Within r²SCAN, orthorhombic Zr₃SiC (space group Cmcm, No. 63) is found to have a density of 6.04 g cm⁻³, an energy above the convex hull of competing phases of 28 meV atom⁻¹, an E_coh per atom of 6.75 eV atom⁻¹ and a density of states at the Fermi level of 0.52 per eV per atom.